## CH<sub>3</sub>CH<sub>2</sub>I oxidative addition to [Ru(dmbd)(CO)<sub>2</sub>] forming [Ru(C<sub>2</sub>H<sub>5</sub>)(dmbd)I(CO)<sub>2</sub>] in the gas phase, dmbd: 2,3-dimethylbutadiene
ωB97X-D3(BJ) results
Δ‡S at 298 K and 1 bar (singlet PES, referenced to separated reactants): -198.7 J/(mol K)
zero-point energy correction to the activation enthalpy from separated reactants (singlet pathway): 2.3 kJ mol⁻¹

## the reaction CH3CH(CH3)CH3* → CH3C(CH3)CH3* + H* on Ru(10-11)
harmonic transition-state theory on rev-vdW-DF2 results
remark: this method missed its lab check on barriers
log10 of the forward rate constant in s⁻¹ at 200 °C: 6.2
log10 of the forward rate constant in s⁻¹ at 300 °C: 7.2
log10 of the forward rate constant in s⁻¹ at 400 °C: 8.0
300 °C reverse rate constant per site at unit coverages, log10(k/s⁻¹): 6.4
log10 of the reactive uptake coefficient per gas-surface collision at T = 300 °C: -3.2

## gaseous InMeCl2, name: dichloro(methyl)indium
ωB97M-V//ωB97X-D3(BJ) results
weight of In-centered 5s orbitals in the relaxed anion's excess-electron orbital: 32 %
weight of In-centered 5p orbitals in the relaxed anion's excess-electron orbital: 30 %
weight of Cl-centered 3p orbitals in the relaxed anion's excess-electron orbital: 15 %
weight of C-centered 2p orbitals in the relaxed anion's excess-electron orbital: 11 %
weight of the relaxed anion's excess-electron orbital outside the span of the occupied free-atom shells: 8 %
r.m.s. radius of the attached electron's orbital in the geometry-optimised anion: 2.1 Å

## Co + Y system (two neutral atoms in free space), lowest electronic state found, head-on collision, by centre-of-mass energy
scalar-relativistic MP2 results
remark: not checked against measurements; far from CCSD(T), as second order isn't enough
distance of closest approach at 30 eV: 1.196 Å

## a free-standing (011) film of 8 cation layers cut from polar orthorhombic (Pca21) HfO2, polar axis c, with 3 × (O added as a peroxide) on each face per 37 Å² cell
r2SCAN+rVV10 results
remark: not checked against measurements
mean bond length in cation plane 7 from the P+ surface: 2.119 Å
mean bond length in cation plane 8 from the P+ surface: 2.146 Å

## Ge-doped monoclinic Hf<sub>0.5</sub>Zr<sub>0.5</sub>O<sub>2</sub> (P21/c) with 3.12% of cation sites substituted, stress-free, one quasi-random Zr16Hf15GeO64 cell
HSE06 on r2SCAN+rVV10 geometries results
remark: not checked against measurements
ΔE relative to the polar Pca2_1 phase: -63.0 meV per formula unit

## amorphous In-Zn oxide (In:Zn = 1:1), O atom (bonded to 3 In and 1 Zn; 2.71 Å from the defect) at interstitial H (charge -1; as H on metal; nearest metals In at 1.7 Å, In at 1.9 Å, In at 2.7 Å, In at 2.8 Å and In at 3.4 Å)
r²SCAN results
remark: not checked against measurements; a learned potential made the glass; usually not the lowest form at this charge; without the cell's charged background, about 0.2 eV higher per unit of positive charge; with the core hole its sign may differ
initial-state oxygen 1s core-electron binding energy minus its mean value in the film without defects: 0.14 eV
initial-state O 1s core-level binding energy shift relative to the same atom in the defect-free structure: 0.13 eV

## Si-terminated hexagonal MoSi<sub>2</sub>(10-11) with adsorbed MoOI
rev-vdW-DF2 results
r(Mo–O) within the adsorbate: 2.09 Å

## CH<sub>3</sub>I/Cu(111)
detailed balance with unit sticking on r2SCAN+rVV10//rev-vdW-DF2 results
remark: the same calculation in rev-vdW-DF2 missed its lab check on binding energies
log₁₀ of the desorption rate coefficient in s⁻¹ at 200 °C: 7.2
log₁₀ of the desorption rate coefficient in s⁻¹ at 300 °C: 8.4
log₁₀ of the desorption rate coefficient in s⁻¹ at 400 °C: 9.2

## one HF molecule on free-standing pristine monolayer 1H-MoS2, in its physisorption well
r2SCAN+rVV10 results
total magnetic moment: 0.00 Bohr magnetons

## gaseous [V(nPr)4]2
PBE0-D3(BJ) results
remark: a ground state's spin is unsure
V-C bond length (central atom to ligand): 2.008 Å
q(V) of the central atom, IAO: 1.29 e
Q<sub>Bader</sub> of the central V: 1.70 e
spacing between the two central atoms: 4.879 Å

## gas-phase dissociative electron attachment e⁻ + WCpH → WH + Cp⁻
r2SCAN-D4//ωB97X-D3(BJ) results
remark: not checked against measurements
thermodynamic threshold (T = 0 K): 2.18 eV